ZrPt5Ag2 [I4/mmm]
functional: EAM (force field)
C44: 41.38 GPa
Hill-averaged Poisson ratio: 0.415
longitudinal wave speed c_L in a polycrystal: 3.459 km/s
isotropic aggregate V_S: 1.321 km/s
Debye temperature from elastic wave velocities: 176.0 K

Sr4Pd3Sn [Pmm2]
functional: PET-OMat-S (machine-learned potential)
Hill-averaged shear modulus G_H: 13.97 GPa
Young's modulus (Voigt–Reuss–Hill average): 36.59 GPa
Hill-averaged Poisson ratio: 0.310
longitudinal wave speed c_L in a polycrystal: 3.056 km/s
isotropic aggregate V_S: 1.604 km/s
Debye temperature from elastic wave velocities: 171.6 K

Lu2InGa [P4/mmm]
functional: PBEsol
V/N: 22.1 Å^3/atom

CdGeP2 chalcopyrite, ε_biax = +1.5% in the (001) plane
functional: r2SCAN
E(ε) − E(0): 2.919 meV per atom
average in-plane stress (tensile positive): 1.405 GPa

Fe2RuB3 [R32]
functional: PBEsol
V/N: 8.7 Å^3/atom

cubic K3AlF6, ε_biax = +2% in the (001) plane
functional: HSEsol
theoretical minimum direct band gap: 8.248 eV

CaTl2I4 [C2/m]
functional: PBEsol
reciprocal of the direction-averaged inverse hole effective mass: 1.672 mₑ
Hill-averaged shear modulus G_H: 6.98 GPa
Young's modulus (Voigt–Reuss–Hill average): 17.55 GPa
Hill-averaged Poisson ratio: 0.258
longitudinal wave speed c_L in a polycrystal: 1.937 km/s

V3Ni [Pm-3n], in the unit cell of V3Ir
functional: r2SCAN
density of states within about 0.2 eV of the Fermi energy: 1.450 states/eV per atom

Zn4PbGeO8 [C2/m]
functional: r2SCAN
ΔE_f: -1.54 eV atom⁻¹

Ag2CO3 [P2_1/m], -1.5% uniaxial strain parallel to [100]
functional: PBEsol
theoretical band gap E_g: 0.47 eV
experiment: unstrained Ag2CO3 (monoclinic, P21/m): band gap = 2.5 eV

VC [P-6m2]
functional: PBEsol+SOC
net magnetic moment μ: 0.28 μB per atom

BaPt3Cu2 [P6/mmm], +2.4% uniaxial strain along [0001], other dimensions held
functional: mBEEF
density of states within about 0.2 eV of the Fermi energy: 0.443 states/eV per atom